Crystal  Space group  Case  Theory  Result
Y2Hf4C3N3  P2/c  2 + 2 superlattice  GGA-PBEsol  density of states within about 0.4 eV of the Fermi level 0.143 states/eV per atom
InGa2AsPSb  Pmm2  1:1 superlattice  PET-MAD-S 1.6 (machine-learned potential)  shear modulus (Hill average) 32.73 GPa; Young's modulus (Hill average) 82.59 GPa; Poisson's ratio (Hill average) 0.262; Vickers hardness (empirical estimate) 4.943 GPa; longitudinal speed of sound in a polycrystal 4.399 km/s; transverse speed of sound in a polycrystal 2.499 km/s
NiO2  -  sheet, two layers, parallel, O over Ni  TASK  electron affinity 6.9 eV
Zr3Au2In  P4/mmm  -  PET-MAD-S 1.6 (machine-learned potential)  formation energy -0.5 eV per atom